## Na₄MgSi₂Se₆ [#5], under uniaxial strain of -2% in the [100] direction
HSE06 results
remark: doubtful
hole conductivity effective mass (directional harmonic mean): 1.354 m0

## Ca₃Mg [#63], under uniaxial strain of +1.5% in the [001] direction
r²SCAN results
density of states within about 0.2 eV of the Fermi energy: 1.128 states/eV per atom
uniaxial stress (tension positive): 0.179 GPa

## NTe [#63]
r2SCAN+rVV10 results
lattice constant a: 3.360 Å
cell parameter along the b axis: 10.63 Å
cell length c: 4.217 Å
ρ: 6.247 g/cm³
mean nearest-neighbor separation: 1.980 Å

## Mg₂Cd₃ZnS₆ [#10], under uniaxial strain of -2% in the [001] direction
r²SCAN results
volume per atom: 19.0 Å3/atom

## Ho₂CN₂O₂ [#164]
PBEsol results
magnetic moment per atom: 1.14 Bohr magnetons per atom

## AgCuCoSn [#47]
r²SCAN results
volume per atom: 14.8 Å3/atom

## Mn3CoPtNi7 [Pmm2]
PET-OMat-S (machine-learned potential) results
formation energy per atom: -0.14 eV atom⁻¹

## Ba₅Ga₅Al [#187]
PET-OMAD-S (machine-learned potential) results
volume per atom: 29.8 Å3/atom

## B₂PAs [#160], (101̄0) in-plane biaxial strain of +1.2%
GW (G0W0@PBEsol) results
calculated smallest valence-to-conduction band gap at the same k-point: 3.522 eV

## GeH₃Cl (germyl chloride) [#36], P = 4 GPa
r2SCAN+D3(BJ) results
remark: doubtful
hole conductivity effective mass (directional harmonic mean): 0.961 m0

## In₃B₂SbAs₄ [#44]
AM05 results
density of states within about 0.2 eV of the Fermi energy: 0.121 states/eV per atom

## BaSrLi2Sb2 [P-3m1]
HSEsol results
calculated smallest valence-to-conduction band gap at the same k-point: 1.494 eV

## MgGeAs₂ (magnesium germanium arsenide) [#122]
M06-2X results
calculated VBM–CBM gap: 3.86 eV

## HfS₃ (hafnium trisulfide) [#11]
rev-vdW-DF2 results
hole conductivity effective mass (directional harmonic mean): 0.663 m0

## MnTiF6 [P-1], -2% biaxial strain in the (010) plane
r²SCAN results
remark: doubtful
average electron effective mass: 6.00 m0

## LaZn₅ [#216]
HSE06 results
density of states within about 0.2 eV of the Fermi energy: 0.290 states/eV per atom

## CSe [Pnma], at 0.5 GPa
evGW0@PBEsol results
calculated smallest valence-to-conduction band gap at the same k-point: 5.153 eV

## Ba₂Sr₄N₃H₃ [#12], (010) in-plane biaxial strain of +0.5%
r²SCAN results
average electron effective mass: 0.59 m0

## fergusonite lutetium niobate [#15], under uniaxial strain of -1% in the [010] direction
r²SCAN results
hole conductivity effective mass (directional harmonic mean): 1.850 m0
ΔE vs. the undeformed cell: 0.811 meV atom⁻¹
uniaxial stress (tension positive): -2.202 GPa

## TiMoCo₈Al₂ [#156]
r²SCAN results
remark: doubtful
C11: 227.0 GPa
C12: 192.3 GPa
C13: 137.0 GPa
C33: 305.4 GPa
C44: -19.07 GPa

## Ru₃AgCu₄ [#8]
PBEsol results
formation energy per atom: 0.30 eV atom⁻¹

## FeMnPt3Ni [P4mm], at 6 GPa
LDA results
remark: not the ground state
magnetic moment per atom: 0.87 Bohr magnetons per atom

## Ta5W4Ru [P4/mmm]
HSE06 results
formation energy per atom: -0.23 eV atom⁻¹

## GdCoGe3 [Pmn21]
PBEsol results
remark: without LO-TO splitting
highest phonon wavenumber at q = 0 (without LO–TO splitting): 337 cm-1

## FeSi₂ (iron disilicide) [#12]
PBEsol results
incompressibility: 185 GPa
experiment: FeSi2 (Cmce): bulk modulus = 243.5 GPa

## WMo2Ni [P4/mmm]
r²SCAN results
incompressibility: 264 GPa

## MnCoFe6Pt2Ni6 [Cm]
HSE06 results
magnetic moment per atom: 1.89 Bohr magnetons per atom

## NbV₂Si [#40], (100) in-plane biaxial strain of +0.5%
r²SCAN results
lattice constant a: 4.862 Å
cell parameter along the b axis: 6.842 Å
cell length c: 6.829 Å
ρ: 6.518 g/cm³
mean nearest-neighbor separation: 2.455 Å
minimum first-shell coordination distance d_min of V: 2.357 Å

## Co4PdNi [P-6m2]
MACE-MPA-0 (machine-learned potential) results
C44: 73.77 GPa
νH: 0.299
longitudinal sound speed in the polycrystalline material: 5.726 km s⁻¹
transverse wave speed cT in a polycrystalline solid: 3.064 km s⁻¹
θD^el: 447.9 K

## K₃Au₂Br₅ [#139]
r²SCAN results
remark: doubtful: the gap is so narrow that the bands may be inverted
hole conductivity effective mass (directional harmonic mean): 1.777 m0

## C₅H₈N₄O₄ [#9], P = 2 GPa
rVV10 results
softest optical mode frequency at q = 0 (negative if unstable): 70.29 cm-1

## Cu₈Al [#139]
HSE06 results
incompressibility: 128 GPa